DFT results

With r²SCAN, we obtain for B6Ba7O18Pt (R-3) (for T = 300 K) a lattice thermal conductivity of 1.5 W/(m K), an isotopically pure lattice thermal conductivity of 1.5 W/(m K), a lattice thermal conductivity in 100 nm grains of 1.2 W/(m K), a lattice thermal diffusivity of 0.75 mm²/s, an isochoric heat capacity of 1.96 MJ/(m³ K) and a heat capacity weighted anharmonic linewidth percent of frequency of 2.7.

With r²SCAN+rVV10, we obtain for BaIn2Se2Te2 (Cccm) (for T = 600 K) a lattice thermal conductivity (a) of 1.0 W/(m K), a lattice thermal conductivity (b) of 0.62 W/(m K) and a lattice thermal conductivity (c) of 0.55 W/(m K).

Calculations on WMoTeSeS2 (P3m1) (at 600 K) with r²SCAN+rVV10 (remark: metallic, and in good metals electrons carry most of the heat; the lattice part leaves out scattering by electrons, so may be too high) yield a lattice thermal conductivity of 20 W/(m K), an isotopically pure lattice thermal conductivity of 22 W/(m K), a lattice thermal conductivity in 100 nm grains of 12 W/(m K), a lattice thermal diffusivity of 10 mm²/s, an isochoric heat capacity of 1.97 MJ/(m³ K) and a heat capacity weighted anharmonic linewidth percent of frequency of 0.59.

With r²SCAN+rVV10, we obtain for CsCuS4 (P212121) (at 300 K) a lattice thermal conductivity (a) of 1.3 W/(m K), a lattice thermal conductivity (b) of 0.54 W/(m K) and a lattice thermal conductivity (c) of 0.48 W/(m K).

Calculations on α-Mg3N2 (for T = 300 K) with r²SCAN yield a lattice thermal conductivity of 14 W/(m K), an isotopically pure lattice thermal conductivity of 15 W/(m K), a lattice thermal conductivity in 100 nm grains of 8.3 W/(m K), a lattice thermal diffusivity of 5.8 mm²/s, an isochoric heat capacity of 2.51 MJ/(m³ K) and a heat capacity weighted anharmonic linewidth percent of frequency of 1.1.

Calculations on Ga2Te2Se (Cc) (at 600 K) with r²SCAN+rVV10 yield a lattice thermal conductivity (a) of 0.96 W/(m K), a lattice thermal conductivity (b) of 0.80 W/(m K) and a lattice thermal conductivity (c) of 1.4 W/(m K).

With r²SCAN, we obtain for CeOs4P12 (Im-3) (for T = 300 K) a lattice thermal conductivity of 19 W/(m K), an isotopically pure lattice thermal conductivity of 19 W/(m K), a lattice thermal conductivity in 100 nm grains of 7.9 W/(m K), a lattice thermal diffusivity of 8.4 mm²/s, an isochoric heat capacity of 2.24 MJ/(m³ K) and a heat capacity weighted anharmonic linewidth percent of frequency of 0.36. In experiments on CeOs4P12 (Im-3), the thermal conductivity is 10.5 W/(m K) (filled skutterudite, LaFe4P12 type, 5e+19 carriers per cm³, 298 K, p-type, as-grown).

Calculations on CoMnO6W (P-31c) (for T = 600 K) with r²SCAN+U yield a lattice thermal conductivity of 3.6 W/(m K), an isotopically pure lattice thermal conductivity of 3.6 W/(m K), a lattice thermal conductivity in 100 nm grains of 2.7 W/(m K), a lattice thermal diffusivity of 1.0 mm²/s, an isochoric heat capacity of 3.59 MJ/(m³ K) and a heat capacity weighted anharmonic linewidth percent of frequency of 4.1.

Calculations on Cs2Mn3S4 (Ibam) (for T = 300 K) with r²SCAN+rVV10 yield a lattice thermal conductivity of 1.9 W/(m K), an isotopically pure lattice thermal conductivity of 1.9 W/(m K), a lattice thermal conductivity in 100 nm grains of 1.4 W/(m K), a lattice thermal diffusivity of 1.3 mm²/s, an isochoric heat capacity of 1.50 MJ/(m³ K) and a heat capacity weighted anharmonic linewidth percent of frequency of 1.6.

Calculations on CdCu2GeS2Te2 (C2) (for T = 300 K) with r²SCAN yield a lattice thermal conductivity of 3.7 W/(m K), an isotopically pure lattice thermal conductivity of 3.7 W/(m K), a lattice thermal conductivity in 100 nm grains of 1.8 W/(m K), a lattice thermal diffusivity of 2.3 mm²/s, an isochoric heat capacity of 1.63 MJ/(m³ K) and a heat capacity weighted anharmonic linewidth percent of frequency of 2.4.

Calculations on BaLu2S4 (Pnma) (for T = 300 K) with r²SCAN yield a lattice thermal conductivity of 3.7 W/(m K), an isotopically pure lattice thermal conductivity of 3.7 W/(m K), a lattice thermal conductivity in 100 nm grains of 2.3 W/(m K), a lattice thermal diffusivity of 2.4 mm²/s, an isochoric heat capacity of 1.57 MJ/(m³ K) and a heat capacity weighted anharmonic linewidth percent of frequency of 1.6.

With r²SCAN+U, we obtain for NiCrF6 (R-3) (at 600 K) a lattice thermal conductivity of 3.8 W/(m K), an isotopically pure lattice thermal conductivity of 3.8 W/(m K), a lattice thermal conductivity in 100 nm grains of 3.3 W/(m K), a lattice thermal diffusivity of 1.1 mm²/s, an isochoric heat capacity of 3.34 MJ/(m³ K) and a heat capacity weighted anharmonic linewidth percent of frequency of 5.4.

Calculations on AlGe2NdO7 (P2_1/c) (for T = 600 K) with r²SCAN yield a lattice thermal conductivity of 3.3 W/(m K), an isotopically pure lattice thermal conductivity of 3.3 W/(m K), a lattice thermal conductivity in 100 nm grains of 2.6 W/(m K), a lattice thermal diffusivity of 1.1 mm²/s, an isochoric heat capacity of 3.07 MJ/(m³ K) and a heat capacity weighted anharmonic linewidth percent of frequency of 3.2.

Calculations on InRh5S8 (F-43m) (for T = 300 K) with r²SCAN yield a lattice thermal conductivity of 4.1 W/(m K), an isotopically pure lattice thermal conductivity of 4.1 W/(m K), a lattice thermal conductivity in 100 nm grains of 2.9 W/(m K), a lattice thermal diffusivity of 2.0 mm²/s, an isochoric heat capacity of 2.03 MJ/(m³ K) and a heat capacity weighted anharmonic linewidth percent of frequency of 0.99.

With r²SCAN, we obtain for Cu2HgO4 (I41/a) (at 600 K) a lattice thermal conductivity (a) of 2.4 W/(m K), a lattice thermal conductivity (b) of 2.4 W/(m K) and a lattice thermal conductivity (c) of 3.6 W/(m K).

With r²SCAN+U, we obtain for C2MnO6 (P2_1/c) (for T = 300 K) a lattice thermal conductivity of 9.7 W/(m K), an isotopically pure lattice thermal conductivity of 9.7 W/(m K), a lattice thermal conductivity in 100 nm grains of 6.6 W/(m K), a lattice thermal diffusivity of 4.1 mm²/s, an isochoric heat capacity of 2.36 MJ/(m³ K) and a heat capacity weighted anharmonic linewidth percent of frequency of 1.3.